First-principles data

crystal  system  functional  remark  ΔV_vac relative to the unmodified surface, referenced to the bulk-like potential in the slab interior [eV]
bare buckled-dimer Si(100), p(2×2) cell, following sulfur adsorption to 3.4 × 10¹⁴ cm⁻²  cell area 1.18 nm²  HSE06//r2SCAN+rVV10  a rebuilt layer, which a real surface needn't reach; r2SCAN+rVV10 missed its lab check on level shifts  0.56
rearranged OH-bearing amorphous Al2O3 slab with 3.6 Cl atoms per nm² in place of OH  cell area 1.11 nm²  RPBE//r2SCAN+rVV10  a rebuilt layer, which a real surface needn't reach; one patch of a glass that a learned potential made  2.48
initially clean α-MoO3(010) surface after adsorption of 10.8 HF molecules per nm²  cell area 1.29 nm²  RPBE//r2SCAN+rVV10  a rebuilt layer, which a real surface needn't reach; the slab may be too thin  -0.68
4H-SiC(0001), with one H on each top Si atom, after replacing 3.1 H per nm² by I  0.98 nm² cell  r2SCAN+rVV10  on the hexagonally stacked one of this polytype's two terraces; this method missed its lab check on level shifts  0.28
O/H:Ge(100)-(2×1) (one H on every dimer atom, 18.8 O nm⁻²)  cell area 1.28 nm²  HSE06//r2SCAN+rVV10  a rebuilt layer, which a real surface needn't reach; r2SCAN+rVV10 missed its lab check on level shifts  1.81
GaN(0001) (0.75 ML OH and 0.25 ML H2O filling the Ga top sites) + 7.6 HCl adsorbed per nm²  cell area 1.05 nm²  HSE06//r2SCAN+rVV10  a rebuilt layer, which a real surface needn't reach; the polar slab has an unscreened field; the starting surface has a lower form  1.33
asymmetric-dimer Si0.5Ge0.5(100)-p(2×2) dosed from the pristine state to 3.3 adsorbed H per nm²  cell area 1.23 nm²  RPBE//r2SCAN+rVV10  one random arrangement of the alloy; r2SCAN+rVV10 missed its lab check on level shifts  -0.08
a rearranged form of bare monoclinic ZrO2(001), after replacing 0.9 O per nm² by 2 Br each  1.07 nm² cell  RPBE//r2SCAN+rVV10  -  0.33
initially bare AlN(10-10), after adsorbing 8.6 Cl per nm²  0.93 nm² cell  RPBE//r2SCAN+rVV10  a rebuilt layer, which a real surface needn't reach  1.74